compound  space group  functional  work function [eV]
Al2NiFe(111)  P4/mmm  r2SCAN meta-GGA  4.67
Ir2TaTi3O(100)  Fd-3m  r2SCAN meta-GGA  3.60